DFT (PBEsol) predicts that YCu₂GaO₄ [No. 164] (on the lattice of ScCu2GaO4) (remark: without LO-TO splitting) has a maximum zone-center phonon frequency (no LO-TO splitting) of 810 cm⁻¹.
PET-OMat-S (machine-learned potential) gives CdHgZn2S4 [P3m1] (remark: without LO-TO splitting) a maximum zone-center phonon frequency (no LO-TO splitting) of 315 cm⁻¹.
DFT (PBE) predicts that ordered ZnS₀.₄Se₀.₆ [No. 119] has an average electron effective mass of 0.12 m0.
DFT (PBEsol) gives Pd3Ni3Si2 [Pmmm] a formation energy per atom of -0.4 eV per atom.
r2SCAN+D3(BJ) gives LaYAl₂O₆ [No. 155] a min. optical phonon freq. at Γ (imag. as negative) of -83.09 cm⁻¹, a ⟨ε∞⟩ of 4.166, a long-wavelength index of refraction (isotropic average) of 2.041 and a Δn (ne − no) of -0.032.
DFT (PBE) predicts that Pt2GeSi [Pmn21] (+1% biaxial strain in the (010) plane) has a cell volume per atom of 16 Å³/atom.
DFT (PBEsol) gives ordered HgSe₀.₅Te₀.₅ [No. 38] a calculated E_gap of 0.0 eV.
DFT (PBEsol) predicts that ordered Ta₀.₅Nb₀.₅W [No. 216] (on the lattice of TaW2Mo) has a calculated E_gap of 0.0 eV.
DFT (PBE) gives HfWO₅ [No. 26] (on the lattice of TiWO5) a mean nearest-neighbour distance of 1.870 angstrom and an average of the 5 shortest interatomic distances from the Hf site of 2.024 angstrom.
HSE06 hybrid DFT gives a 2D sheet of WSeTe a calculated direct band gap of 1.989 eV.
DFT (PBEsol) gives ordered Hf₀.₅Zr₀.₅ [No. 187] (+2% biaxial strain in the (0001) plane) a DOS within ~0.2 eV of EF of 0.886 states/eV per atom, an average band velocity magnitude at EF of 3.200 10⁵ m/s and a mean biaxial stress (tension positive) of 3.474 GPa.
DFT (PBEsol) predicts that InAg3O2 [Cmme] has a cell volume per atom of 18 Å³/atom.